Compound; Space group; Theory; Result
Hf6ON2; P-31m; r2SCAN; formation energy -1.52 eV per atom
Gd2Mo3O12; C2/c; Meep, on r²SCAN+U with the gap of HSE06; "wire-grid extinction ratio at 193 nm 45.1 dB; wire-grid transmittance at 193 nm 28 %"
ordered CdSiAs0.5P1.5; C2; r2SCAN; net magnetic moment 0.00 μB per atom
pseudobrookite-type Al2TiO5; -; HSE06; volume 10.1 Å³ per atom